Calculated properties

r2SCAN+U+rVV10 run on V3O2F13 [Pnma] finished: volume = 13 Å³ per atom
r2SCAN run on TiMgN2 [R-3m] finished: highest Γ-point phonon frequency without LO–TO splitting = 698 cm⁻¹
Boltzmann equation in r2SCAN run on ZnGeTeO6 [P312] finished: off-diagonal fraction κOD/κL at 300 K (BTE, r2SCAN) = 3.19 %, κL anisotropy (max/min) at 300 K from the r²SCAN phonon BTE = 1.63, minimum over directions of the lattice thermal conductivity κl at 300 K from r2SCAN Boltzmann transport = 5.48 W/(m·K), average relative linewidth ⟨Γ/ω⟩ at 300 K from the r2SCAN phonon Boltzmann equation = 1.55 %, orientation-averaged phonon thermal conductivity at 300 K from r²SCAN Boltzmann transport calculations = 7.78 W/(m·K), average lattice thermal conductivity at 300 K for a grain size of 20 nm (r2SCAN) = 3.6 W/(m·K)
r2SCAN run on paratellurite (TeO2), (112) surface finished: γ_surf = 0.5 J/m2
r2SCAN+rVV10 run on Cs3LiMgSe2I2 [I-4m2] finished: D_calc = 4.37 g cm⁻³, energy relative to competing phases = 5 meV atom⁻¹, atomization energy per atom = 3.20 eV/atom
harmonic phonons (r2SCAN+U, with PBEsol+U's Born charges) run on BeAlTiO4 [Pnma] finished: r2SCAN+U frequency of the lowest zone-center optical mode (imaginary reported as negative) = -815 cm⁻¹, r2SCAN+U maximum zone-center phonon frequency without the nonanalytic correction = 929 cm⁻¹, r2SCAN+U frequency of the lowest cell-doubling zone-boundary phonon (imaginary modes listed as negative) = -695 cm⁻¹, largest imaginary phonon frequency (r2SCAN+U, reported as negative, 0 if none) = -815 cm⁻¹, ω_max (r2SCAN+U) = 1022 cm⁻¹
r2SCAN run on BaGe2O5 [Cmce] finished: κph,a (300 K, r2SCAN BTE) = 6.52 W/(m·K), κ_lat,b (300 K, BTE, r2SCAN) = 5.25 W/(m·K), c-axis lattice thermal conductivity at 300 K from the Boltzmann transport equation with r2SCAN = 2.41 W/(m·K), mean free path above which phonons carry half of the heat at 300 K (Boltzmann transport, r²SCAN) = 37.6 nm, isotopically pure average lattice thermal conductivity at 300 K (r2SCAN, BTE) = 4.76 W/(m·K), four-phonon (4ph) share of scattering among the phonons responsible for heat transport at 300 K from the Peierls–Boltzmann equation in r2SCAN = 5.0 %
r2SCAN run on Al16Ca3SrO28 [P2] finished: B0 = 120 GPa